[HSE06] LaYBC2 [I4mm], neutral La vacancy, 25-atom cell: DOS within ~0.4 eV of EF = 0.187 states/eV per atom
[WC] ordered W0.4Mo0.6N [P-6m2], P_N defect (site 1 of 3), doped with 20% phosphorus: DOS within ~0.4 eV of EF = 0.589 states/eV per atom
[HSE06] Sc5SbTe4 [I4/m]: DOS within ~0.4 eV of EF = 0.532 states/eV per atom
[HSE12] Ba5Ca [Amm2]: DOS within ~0.4 eV of EF = 1.225 states/eV per atom
[SOGGA11] Y4RuIr2 [R-3m], neutral H_i defect, 28-site supercell: DOS within ~0.4 eV of EF = 0.498 states/eV per atom
[PBEsol] Zr8Ge2C3N3 [P-3m1], neutral C_N defect (site 1 of 2), 48-site supercell: DOS within ~0.4 eV of EF = 0.280 states/eV per atom
[HISS] Mg2LaPt2 [I4/mmm], Au_Pt defect, site fraction 1/10: DOS within ~0.4 eV of EF = 0.388 states/eV per atom
[SOGGA] Ba3ZrRu2O9 [P6_3/mmc], Sb_Ru defect, site fraction 1/4: DOS within ~0.4 eV of EF = 0.417 states/eV per atom
[PBEsol] Zr3GaC [Cmcm]: DOS within ~0.4 eV of EF = 0.684 states/eV per atom, maximum phonon frequency at Γ (simulation cell) = 566.8 1/cm
[PBEsol] HfCo5 [F-43m], neutral Co_Hf defect, 24-site supercell: DOS within ~0.4 eV of EF = 1.310 states/eV per atom, spin polarisation of the electronic states near the Fermi level = -65.02 %, net spin magnetisation per cell = 30.7 μB, largest on-site spin moment = 1.769 μB
[LAK] Li2CdGe [Fm-3m], neutral Ge vacancy, 32-atom cell (remark: doubtful): DOS within ~0.4 eV of EF = 0.262 states/eV per atom
[PBEsol] CaPt4Ag [F-43m], In substituting for Ag, 1 in 8 (remark: doubtful): DOS within ~0.4 eV of EF = 0.521 states/eV per atom
[PBEsol] TaPdCu4 [F-43m], neutral v_Cu defect, 24-site supercell: DOS within ~0.4 eV of EF = 0.445 states/eV per atom
[PBEsol] TaNi2Te3, Mn_Ni defect (9-fold site) in a sheet, site fraction 1/12: DOS within ~0.4 eV of EF = 0.567 states/eV per atom, spin polarisation of the electronic states near the Fermi level = -4.46 %, net spin magnetisation per cell = 3.212 μB, largest on-site spin moment = 2.673 μB
[r2SCAN] PdNi5PtGe4 [P3m1]: DOS within ~0.4 eV of EF = 0.526 states/eV per atom
[r2SCAN] Au12Ag3Ga [P4/mmm], neutral Au_Ag defect (site 1 of 2), 32-site supercell: DOS within ~0.4 eV of EF = 0.303 states/eV per atom